Computed values

tetragonal CaMg2Sb2 (space group I4/mmm)
functional: SG4
stiffness matrix element C11: 78.59 GPa
stiffness matrix element C12: 19.88 GPa
stiffness matrix element C13: 21.72 GPa
stiffness matrix element C33: 78.68 GPa
stiffness matrix element C44: -9.00 GPa
maximum zone-centre phonon frequency ω_max of the modelled cell: 277.7 cm⁻¹

tetragonal Th2CuAgAs2O2 (space group P-4m2)
functional: SevenNet-l3i5 (machine-learned potential)
stiffness matrix element C11: 162.1 GPa
stiffness matrix element C12: 106.4 GPa
stiffness matrix element C13: 64.68 GPa
stiffness matrix element C33: 123.2 GPa
stiffness matrix element C44: -14.82 GPa

BaCaSi4 (space group P6/mmm), 1 + 1 superlattice
functional: PET-OMAD-S (machine-learned potential)
stiffness matrix element C11: 70.52 GPa
stiffness matrix element C12: 76.00 GPa
stiffness matrix element C13: 26.37 GPa
stiffness matrix element C33: 91.29 GPa
stiffness matrix element C44: 40.85 GPa

hexagonal Cs5KSbAs (space group P-6m2), superlattice, 1/1 stacking
functional: PET-OMat-S (machine-learned potential)
stiffness matrix element C11: 8.53 GPa
stiffness matrix element C12: 13.39 GPa
stiffness matrix element C13: 3.98 GPa
stiffness matrix element C33: 19.52 GPa
stiffness matrix element C44: 3.73 GPa
maximum zone-centre phonon frequency ω_max of the modelled cell: 93.08 cm⁻¹

cubic Ti6MoFe (space group Pm-3)
functional: MACE-MPA-0 (machine-learned potential)
stiffness matrix element C11: 169.0 GPa
stiffness matrix element C12: 131.3 GPa
stiffness matrix element C44: -0.19 GPa
maximum zone-centre phonon frequency ω_max of the modelled cell: 300.8 cm⁻¹